a collision-limit estimate on PBE0-D3(BJ) run on gas-phase reaction In(CF3)3 → In(CF3)2 + CF3 (remark: not checked against measurements) finished: log10 k_∞ (s⁻¹), upper bound, 200 °C = -5.0, log10 k_∞ (s⁻¹), upper bound, 300 °C = -0.7, log10 k_∞ (s⁻¹), upper bound, 400 °C = 2.3